First-principles data

| compound | space group | system | functional | remark | frequency below which phonons carry 50% of the heat [THz] | phonon mean free path Λ corresponding to a normalized cumulative thermal conductivity of 50% [nm] |
|---|---|---|---|---|---|---|
| 4H-SiC | P63mc | K on Si's site, 4H polytype, quasi-cubic (k) Si site, charge +1, 2 unpaired electrons, no free-carrier scattering, 1e20 defects/cm³, 300 K, relaxation-time approximation | PBEsol (partly with r2SCAN force constants) + T-matrix and Boltzmann transport | the same calculation in r2SCAN missed its lab check on dopants that give free carriers; the defect's scattering is probably a little low; leaves out scattering by the defect's spin or reorientation; from a small supercell, whose images affect the defect strongly | 2.6 | 600 |